the gas-phase dissociative electron attachment e⁻ + CFBrI2 → CFI2⁻ + Br; ωB97M-V//ωB97X-D3(BJ) (remark: not checked against measurements); thermodynamic threshold energy at 0 K: -0.04 eV
CH3F on Si-terminated tetragonal MoSi2(112); r2SCAN+rVV10//rev-vdW-DF2 (remark: the same calculation in rev-vdW-DF2 missed its lab check on binding energies); adsorption Gibbs free energy ΔG_ads(T, p) at T = 200 °C and p = 10 Pa, harmonic approximation: 0.72 eV; adsorption Gibbs free energy ΔG_ads(T, p) at T = 300 °C and p = 10 Pa, harmonic approximation: 0.91 eV; adsorption Gibbs free energy ΔG_ads(T, p) at T = 400 °C and p = 10 Pa, harmonic approximation: 1.10 eV